First-principles data

Calculations on the reaction CH3CNCH3* → CH3NCCH2* + H* on Al/Ni-terminated NiAl(110) with RPBE//rev-vdW-DF2 yield a reaction barrier measured from the adsorbed reactant of 1.26 eV.
Calculations on the intermediate in the aqueous cleavage of the Si-C bond of Si(OH)3-C(SiH3)3 (a cluster model of SiC or SiCO) by OH⁻ (3 further explicit waters, etchant at 1 mol/L, associative path; at this point: adduct) with ωB97M-V/SMD//B3LYP-D4 yield a Si-C WBO (bond to leaving group) of 0.65, an IAO partial charge of the central Si of 1.77 e and an IAO charge q(C) of the leaving atom of -1.44 e.
Calculations on the etch reaction ScF3(s) + NH3(g) → ScF3(NH3)(g) of bulk solid ScF3 [Pm-3m] with HSE06-D3(BJ)//r2SCAN+rVV10 (remark: only r2SCAN+rVV10 has a lab check's verdict) yield an energy of the overall reaction per atom removed of 2.22 eV.
Calculations on a Cr_i center in ZB InP (atoms exchanged with reservoirs of the pure elements) with r2SCAN+rVV10 with HSE06 band edges (remark: a lower state may be missing; not checked against measurements) yield a defect formation energy E^f for a mid-gap Fermi level of 1.12 eV and an equilibrium charge state for a mid-gap Fermi level of 1 e.
Calculations on a surface N atom (bonded to 2 Ti, and to N of the adsorbate; 1.1 Å above the adsorbate-free surface's top heavy atom) beside adsorbed atomic N on bare TiN(100) (coverage 0.86 per nm²) with r2SCAN on r2SCAN+rVV10 geometries (remark: a bond of the surface opens) yield a ground-state QTAIM charge of N of -0.80 e and a q_Bader(N) with the core hole (hole charge included) of -0.85 e.
With r2SCAN+rVV10, we obtain for a Si atom (in SiH2; bonded to 2 H, and to 2 O of the surface) of reacted SiH2I2 (split into SiH2 (on O) and 2 × I (on Mo)) on Mo(110), with half a layer of O in threefold hollows (2×1) (coverage 0.89 per nm²) (remark: other products may be lower) a smallest bonded Si–H distance of 1.47 angstrom, a longest Si–H bond length of 1.48 angstrom, a r(Si_ads–O_surf) of 1.67 angstrom and a z coordinate relative to the highest non-hydrogen atom of the slab without adsorbate of 1.4 angstrom.
Calculations on adsorbed Al cluster of size n = 4 on Al(111) (prior to any reaction with the substrate) with RPBE (remark: the same calculation in r2SCAN+rVV10 missed its lab check) yield an energy of the heaped or upright form less the flat-lying form of 0.38 eV.
With a collision-limit estimate on ωB97M(2)//PBE0-D3(BJ), we obtain for the gas-phase reaction Sc(nacnac)3 → Sc(nacnac)2 + nacnac (nacnac: N,N'-dimethyl-2,4-pentanediiminato) (remark: not checked against measurements; the functionals disagree widely) a log10 of the upper-bound first-order rate constant (s⁻¹) in the high-pressure limit at 200 °C of -26.5, a log10 of the upper-bound first-order rate constant (s⁻¹) in the high-pressure limit at 300 °C of -18.0 and a log10 of the upper-bound first-order rate constant (s⁻¹) in the high-pressure limit at 400 °C of -12.1.
With ωB97M-V/SMD//B3LYP-D4, we obtain for the aqueous cleavage of the Ti-N bond of Ti(OH)3-NHTi(OH)3 (a cluster model of the oxidised surface of a nitride of Ti) by NH2OH (by its O) (3 further explicit waters, etchant at 1 mol/L, a path on which the metal first binds the new group) (remark: this method missed its lab check; no saddle was found, so a constrained structure stands in for it; includes the metal's uptake of water; the metal may hold too few waters; forms with a further bridge, which can be much lower, were left out) a G_rel of the 3rd TS (Ti-N bond-breaking step, T = 25 °C, zero at isolated reactants) of -3.9 kJ/mol.
Calculations on the reaction C3H7* → H* + C3H6(g) (β-hydride elimination; the group's β H atom goes to the Si atom that bore the alkyl) at the two atoms of one dimer (Si-C3H7 and Si-H) on otherwise adsorbate-free Si(001)-(2×1) (slab model with a 2.36 nm² lateral cell) with r2SCAN+rVV10 yield a length of the newly formed H-Si bond in the product of 1.49 angstrom.
Calculations on a Cd_Mg center in MgO [Fm-3m, no. 225] (with 1 × 10²⁰ cm⁻³ of charge-neutral defects) with HSE06 (partly with r2SCAN force constants) + T-matrix and Boltzmann transport (remark: the same calculation in r2SCAN missed its lab check) yield an average phonon-defect scattering rate at 2 THz due to force-constant changes only of 0.083 ns⁻¹, an average phonon-defect scattering rate at 3 THz due to force-constant changes only of 0.46 ns⁻¹, an average phonon-defect scattering rate at 4 THz due to force-constant changes only of 1.6 ns⁻¹, an average phonon-defect scattering rate at 6 THz due to force-constant changes only of 9.9 ns⁻¹, an average phonon-defect scattering rate at 8 THz due to force-constant changes only of 45 ns⁻¹ and an average phonon-defect scattering rate at 12 THz due to force-constant changes only of 120 ns⁻¹.
Calculations on ruthenium incorporated on the aluminum sublattice at the 35.4° asymmetric Σ27 boundary joining the (1 -4 1) and (-11 -4 5) faces of two CsCl-type RuAl grains (lowest-energy configuration found, 3.53 antisites/nm²) with r2SCAN (remark: not checked against measurements) yield a segregation energy averaged over the antisite atoms (from a substitutional site in bulk RuAl, negative = favourable) of -0.52 eV.
Calculations on gas-phase ReO3Cl fragmenting into ReO2Cl and atomic oxygen with r2SCAN-D4//ωB97X-D3(BJ) (remark: not checked against measurements) yield a BDE at 0 K of 6.40 eV.
Calculations on an isolated He⁰–Pt⁰ atom pair (lowest-energy state found, with respect to the isolated atoms) with scalar-relativistic Hartree-Fock (remark: not checked against measurements; lacks spin-orbit coupling, which matters here) yield a two-body interaction energy at 0.6 Å separation of 142.5 eV, a two-body interaction energy at 0.7 Å separation of 82.09 eV, a two-body interaction energy at 0.8 Å separation of 48.57 eV, a two-body interaction energy at 0.9 Å separation of 29.07 eV, a two-body interaction energy at 1 Å separation of 17.47 eV and a two-body interaction energy at 1.1 Å separation of 10.57 eV.
With r2SCAN with HSE06 band edges, we obtain for interstitial Au in monoclinic HfO2 [P21/c] (with the pure elements as reservoirs) (remark: a lower state may be missing; not checked against measurements) a defect formation energy E^f for a mid-gap Fermi level of 5.85 eV and an equilibrium charge state for a mid-gap Fermi level of 1 e.
With PBE0-D3(BJ), we obtain for gaseous ZnCl(NHMe) an electric dipole moment of 2.35 D, a HOMO energy level of -6.60 eV, a computed ΔE_HOMO-LUMO of 5.64 eV, a ZPE correction to the electronic energy of 143.7 kJ/mol, a standard entropy S° at 298 K of 339 J/(mol K) and a harmonic ν̃ of the most intense IR band of 2994 cm^-1.